First-principles data

ordered Hf0.5Zr0.5Cu (space group #99), in the HfZrAg2 lattice; PBEsol; resistivity times mean free path, ρλ (in the basal plane): 10.78 10⁻¹⁶ Ω m²; resistivity times mean free path, ρλ (along c): 17.03 10⁻¹⁶ Ω m²
MgCdZnSe2S (space group #5); r2SCAN; hole mass (harmonic mean over directions): 0.426 m_e; highest zone-centre vibration of the computed cell: 341.8 cm⁻¹; energy of mixing from MgCdZnS3 and MgCdZnSe3 in the Imm2 structure: 7.167 meV/atom
CaInN (space group #129); r2SCAN; energy of formation: -0.71 eV per atom
V3Cr7W2 (space group #71); SevenNet-0 (machine-learned potential); energy of formation: -0.16 eV per atom
ordered Mg0.5Cd0.5Se (space group #115), biaxially strained by +1.5% in the (100) plane; r2SCAN; static permittivity: 8.3
SnIn2GeN4 (space group #121); r2SCAN; energy of formation: 0.13 eV per atom
10H-SiC (space group P3m1), -1% uniaxial strain along [0001]; PBE0-1/3; computed smallest direct gap: 5.517 eV [lab value: unstrained SiC (cubic, F-43m): smallest direct gap 6.0 eV (300 K)]
Cs2AgIrCl6 (space group #225); MACE-MPA-0 (machine-learned potential); lowest optical phonon at the zone centre (negative if imaginary): 38.87 cm⁻¹
Mg2AlGa3O8 (space group R-3m), +4.5% shear strain between [11-20] and [1-100]; PBEsol; energy relative to the unstrained cell: 6.049 meV/atom; shear stress: 4.215 GPa
Li2BaMg2Ga2 (space group #166), in the Li2BaMg2Si2 lattice; PBEsol; resistivity at 300 K: 54.4 μΩ cm
ordered Cs0.5Rb0.5S (space group #26); PET-OMAD-S+D3(BJ) (machine-learned potential); energy of formation: -1.13 eV per atom
Li2CdSnSe2Te2 (space group #5); HSE06; volume: 29.3 Å³ per atom
Cs4Na2Li2Te3Se (space group Fmm2); PBEsol; bulk modulus: 17 GPa
LaPtIn3 (space group #107), biaxially strained by -2% in the (001) plane; HISS; density of states within about 0.2 eV of the Fermi level: 0.389 states/eV per atom; energy relative to the unstrained cell: 2.333 meV/atom; mean in-plane stress, positive in tension: -0.557 GPa
SrCaMgPBi (space group #36); PET-MAD-S 1.6 (machine-learned potential); elastic Debye temperature: 248.2 K
Sc3C (space group #193), in the Sc3O lattice; PBEsol; density of states within about 0.2 eV of the Fermi level: 1.339 states/eV per atom
CsInS2 (space group #15), in the CsGaS2 lattice; evGW@r²SCAN; computed band gap: 4.76 eV
TiNiGe (space group #62), biaxially strained by +1.5% in the (001) plane; rev-vdW-DF2; volume: 14.3 Å³ per atom
D022 VNi3, (001) in-plane biaxial strain of +1.5%, no out-of-plane cell relaxation; MEAM (force field) (remark: without LO-TO splitting); top optical phonon: 406 cm⁻¹
Ra4BiP3H4 (space group #160); PBEsol; hole mass (harmonic mean over directions): 0.224 m_e; shear modulus (Hill average): 14.97 GPa; Young's modulus (Hill average): 38.33 GPa; elastic constant C11: 55.30 GPa; elastic constant C12: 19.80 GPa
TiHf2V (space group #216); PBEsol; density of states within about 0.2 eV of the Fermi level: 1.720 states/eV per atom; mean Fermi velocity: 2.982 10⁵ m/s; spin polarisation near the Fermi level: -12.18 %; largest spin moment on one atom: 1.376 μB
TiNb3Cu2Al6 (space group #160); PET-OMat-S (machine-learned potential); shear modulus (Hill average): 100.4 GPa; Young's modulus (Hill average): 242.1 GPa; highest zone-centre vibration of the computed cell: 519.6 cm⁻¹; energy of mixing from Nb2CuAl3 and Ti2CuAl3 in the R-3m structure: -5.977 meV/atom; Poisson's ratio (Hill average): 0.205; longitudinal speed of sound in a polycrystal: 6.976 km/s
W5Mo4 (space group #139), biaxially strained by -3% in the (100) plane; r2SCAN (remark: without LO-TO splitting); top optical phonon: 275 cm⁻¹
L10 NiPd; EAM (force field); elastic constant C44: 79.19 GPa; Poisson's ratio (Hill average): 0.356; longitudinal speed of sound in a polycrystal: 4.601 km/s; transverse speed of sound in a polycrystal: 2.176 km/s; elastic Debye temperature: 309.0 K